Computed values

crystal	space group	theory	result
C₇H₆ClFN₂S	P-1	r2SCAN+rVV10	energy above the hull (EAH) 280 meV atom⁻¹; E_coh 4.80 eV per atom; theoretical density 1.67 g/cc
Sc5Ga2As2	Cmce	DFT-r2SCAN	N(E_F) 0.54 per eV per atom
GaCaSr₂	P4/mmm	DFT-r2SCAN	bulk modulus B 20 GPa
Sc₇PtBr₁₂	R-3	r2SCAN+rVV10	total spin magnetization with SOC 1.00 μB per formula unit